Ta2NbSi (space group Ama2) / PBEsol / calculated bandgap: 0.00 eV
NaMgSb (space group P4/nmm) / PBEsol / calculated bandgap: 1.03 eV